DFT results

r2SCAN+rVV10 predicts that CaLa2In3Te6 (space group C2/m, monoclinic) has a states at Fermi level with spin-orbit coupling of 0.39 per eV per atom.
r2SCAN+rVV10 predicts that C17H16Cl2N2 (space group P-1, triclinic) has a calculated least direct gap of 3.27 eV.
DFT (r2SCAN) predicts that ordered Ta0.5Nb0.5C (space group R3m, rhombohedral) (remark: metallic, and in good metals electrons carry most of the heat) has a bulk over shear modulus of 1.47, a longitudinal sound speed of 7.43 km/s, a transverse sound speed of 4.44 km/s, a mean sound speed of 4.91 km/s, a Debye temperature of 650 K and a minimum lattice thermal conductivity of 1.8 W/(m K).
r2SCAN with spin–orbit coupling predicts that Fe2Ge (space group P-62m, hexagonal) has a magnetic anisotropy constant of -0.71 MJ/m³, a magnetic anisotropy energy of -0.083 meV per magnetic atom and a spin magnetisation of 1.38 T.